- monoclinic hafnium oxide (P2$_{1}$/c, #14), H$_\text{i}$–Ta$_\text{Hf}$, charge state 0: r²SCAN (remark: such values missed their lab check, which had only other elements) initial-state chemical shift of the hafnium 4f binding energy for one atom 3.8 Å from the centre of the defect, referenced to the perfect lattice -0.10 eV